Calculated properties

crystal  space group  case  method  remark  ΔE<sub>f</sub> [eV]
Ba<sub>3</sub>TaTi<sub>2</sub>O<sub>9</sub>  P4/mmm, #123  Ti<sub>i</sub>[0], supercell size: 30 atoms, reference: pure elements  LDA  doubtful: it includes the strain energy of another functional's geometry  4.2
ordered W<sub>0.5</sub>Mo<sub>0.5</sub>Se<sub>0.5</sub>S<sub>0.5</sub>Te  P3m1, #156  Vac<sub>S</sub>[0] (next to 3 Mo), supercell size: 36 atoms, reference: pure elements  rev-vdW-DF2  -  3.4
RuPd<sub>2</sub>NiGe<sub>2</sub>  P-4m2, #115  Ru<sub>Ni</sub>[0], supercell size: 24 atoms, reference: pure elements  r2SCAN  -  1.3
ordered Hf<sub>0.5</sub>Zr<sub>0.5</sub>C  R-3m, #166  Vac<sub>C</sub>[0] (next to 6 Zr), supercell size: 32 atoms, reference: pure elements  PET-OMat-S (machine-learned potential)  -  1.3
ordered PbZr<sub>0.5</sub>Ti<sub>0.5</sub>O<sub>3</sub>  Pmm2, #25  Zr<sub>Pb</sub>[0], supercell size: 30 atoms, reference: pure elements  PBEsol  doubtful: it includes the strain energy of another functional's geometry  -2.0
zinc-blende ZnTe  -  Vac<sub>Zn</sub>[0], Zn-rich environment, 32 atoms per supercell  PBE  -  2.3
SrCaIr<sub>3</sub>O<sub>8</sub>  R3m, #160  Vac<sub>Ir</sub>[0], supercell size: 26 atoms, reference: pure elements  PBEsol  doubtful  2.3
alpha-NaH2N  Fddd  neutral Na interstitial, 32-atom cell, from the pure elements  AM05  doubtful: it includes the strain energy of another functional's geometry  1.0
CuAl2-type CrSb2  I4/mcm  neutral Li interstitial, 24-atom cell, Cr-rich  AM05  doubtful: it includes the strain energy of another functional's geometry  2.0
wurtzite aluminum phosphide  -  H<sub>i</sub>[0], P-rich environment, 36 atoms per supercell  PBE  doubtful: it includes the strain energy of another functional's geometry  2.2
TiTaSi<sub>4</sub>  Amm2, #38  Vac<sub>Si</sub>[0] (site 4 of 4), supercell size: 30 atoms, reference: pure elements  PET-OMAD-S (machine-learned potential)  -  1.1
WSeS  C2/m  neutral W vacancy (site 1 of 2), 24-atom cell, from the pure elements  PBE+D3(BJ)  -  5.2
GaB<sub>5</sub>As<sub>6</sub>  Pmm2, #25  Ga<sub>As</sub>[0] (site 3 of 4), supercell size: 24 atoms, reference: pure elements  r²SCAN+D3(BJ)  doubtful: it includes the strain energy of another functional's geometry  2.2
ordered Ta<sub>0.5</sub>Nb<sub>2.5</sub>CN<sub>2</sub>  P1, #1  Vac<sub>N</sub>[0] (site 3 of 4), supercell size: 24 atoms, reference: pure elements  SCAN  doubtful: it includes the strain energy of another functional's geometry  2.7
Ta<sub>2</sub>NbC<sub>3</sub>  P-3m1, #164  Vac<sub>Nb</sub>[0], supercell size: 24 atoms, reference: pure elements  PET-OMat-S (machine-learned potential)  -  3.7
Hf<sub>2</sub>Zr<sub>3</sub>MoN<sub>6</sub>  Pm, #6  O<sub>i</sub>[0], supercell size: 24 atoms, reference: pure elements  r2SCAN  doubtful: it includes the strain energy of another functional's geometry  -0.8